Calculated properties

Crystal & Space group & Functional & Remark & ΔE_mix vs. P-6m2 Zr2PtPdGa2 and P-6m2 Zr2PtPdAl2 [meV atom⁻¹] \\
\hline
Zr4Pt2Pd2AlGa3 & No. 44 & SG4 & doubtful: it includes the strain energy of another functional's geometry & -3.520 \\
Zr2PtPdAlGa & No. 38 & HSE06 & doubtful: it includes the strain energy of another functional's geometry & 8.885 \\